DFT (r2SCAN) predicts that Ba$_{4}$BiOSb in I4mm has a calculated E$_{g}$^dir of 0.955 eV.

hybrid DFT (HSE06) predicts that CdHg$_{2}$S$_{2}$Se in R3m has a calculated E$_{g}$^dir of 0.632 eV and a hole effective mass (harmonic mean over directions) of 0.178 m0.

B1WC gives LiTe$_{2}$V in P6$_{3}$/mmc (+2% biaxial strain in the (0001) plane, other dimensions held) a calculated E$_{g}$^dir of 1.078 eV, an elastic strain energy of 6.885 meV atom⁻¹ and an average of the two in-plane principal stresses (tension taken as positive) of 2.840 GPa.

r²SCAN0 predicts that CaRuO4 in I41/a (+1% biaxial strain in the (001) plane) has a calculated E$_{g}$^dir of 3.435 eV and a maximum site-projected spin moment of 1.189 μ_B.